First-principles data

optB88-vdW//r2SCAN+rVV10 gives the reaction [C4H9S]* + InMe3 → Me* + [C4H9S]InMe2 (InMe3 = trimethylindium) at a full inhibitor layer of butanethiol (bound by BuSH → C4H9S* + ½ H2; 5.6 per nm²) on bare TiN(100) (1.78 nm² cell) (remark: not checked against measurements; other bonds change too; the reference layer relaxed to a lower form) a reaction energy from the separated reactants to the separated products of 1.25 eV.

r2SCAN+rVV10 predicts that the reaction OH* + OctSH → C8H17S* + H2O (OctSH = 1-octanethiol) on amorphous HfO2 with 6.7 OH per nm² (2.39 nm² cell) (remark: not checked against measurements; one patch of a glass that a learned potential made) has a final-state energy with products adsorbed, relative to reactants at infinite separation of -1.21 eV, a reaction energy from the separated reactants to the separated products of -0.26 eV, an overall energy change from isolated reactants to isolated products (with annealing of the surface) of -0.46 eV and a gaseous product desorption energy of 0.95 eV.

r2SCAN+rVV10 predicts that the reaction MoO2Cl2 → MoO2Cl* + Cl* at a full inhibitor layer of butanethiol (bound by BuSH → C4H9S* + ½ H2; 5.6 per nm²) on pristine Cu(110) (1.08 nm² surface unit cell) (remark: not checked against measurements; the inhibitors move aside, over an unknown barrier) has a final-state energy with products adsorbed, relative to reactants at infinite separation of -0.73 eV.

rev-vdW-DF2//r2SCAN+rVV10 predicts that the reaction Cu(dmap)2 → Cu(dmap)* + dmap* (Cu(dmap)2 = bis(1-dimethylamino-2-propoxo)copper) on pristine Ru(0001) (1.57 nm² surface unit cell) (remark: not checked against measurements) has a ΔE_rxn (separated reactants → adsorbed products, surface annealed) of -4.35 eV.

optB88-vdW//r2SCAN+rVV10 predicts that the reaction MoOCl4 → MoOCl4* (with its Mo=O added across a bond of the surface's Si, which opens) on OCH₃-terminated α-cristobalite SiO₂(101) (4.9 OCH₃/nm²) (1.63 nm² surface unit cell) (remark: not checked against measurements) has a final-state energy with products adsorbed, relative to reactants at infinite separation of 0.81 eV.

ωB97M-V//r2SCAN+rVV10 predicts that the reaction MoH2(C5H5)* + H2 → MoH3(C5H5)* + H* (with that H on an atom that held the fragment) on hydroxylated monoclinic ZrO2(-111), with 4.5 bridging OH per nm², carrying the product of O-H* + MoCp2H2 → O-MoH2(C5H5)* + CpH (1.33 nm² surface unit cell) (remark: not checked against measurements) has a final-state energy with products adsorbed, relative to reactants at infinite separation of -0.93 eV.

optB88-vdW//r2SCAN+rVV10 gives the reaction [C6H6N]* + HfCp2Cl2 → Cl* + [C6H6N]Hf(C5H5)2Cl* (HfCp2Cl2 = dichlorobis(cyclopentadienyl)hafnium) at a full inhibitor layer of aniline (bound by aniline → C6H6N* + ½ H2; 2.7 per nm²) on bare W(110) (1.48 nm² cell) (remark: not checked against measurements) a final-state energy with products adsorbed, relative to reactants at infinite separation of -0.94 eV.

rev-vdW-DF2//r2SCAN+rVV10 predicts that the reaction MoCl5 → MoCl4* + Cl* at a full inhibitor layer of (dimethylamino)dimethyl(octyl)silane (bound by SiMe2(nOct)(NMe2) → SiC12H28N* + ½ H2; 2.6 per nm²) on bare Mo(110) (1.54 nm² cell) (remark: not checked against measurements; a product has no bond to the surface, and might desorb) has a final-state energy with products adsorbed, relative to reactants at infinite separation of -2.36 eV.